[DD-r2SCAN] monoclinic HfO2 (space group P21/c), interstitial C, net spin 1 μB at charge +3 and 0 μB at charge +2, in a metastable form at charge +3 (remark: one charge is never the lowest (negative U); such barriers missed their lab check, and real ones can be far lower): classical capture barrier from the configuration-coordinate curves (electron capture at charge +3) = 1.92 eV, Marcus capture barrier (electron capture at charge +3) = 2.30 eV